Calculated properties

With DFT-r2SCAN, we obtain for As substituting for Si at the Σ3 (112)[1-10] symmetric tilt grain boundary in diamond-cubic Si (charge state 0, single solute atom in a 1.45 nm² boundary cell) (remark: not checked against measurements; a carrier is delocalized, so it depends on the cell's size) a ΔE<sub>seg</sub> for the most stable segregation site, bulk Si substitutional reference (negative = attractive) of -0.14 eV.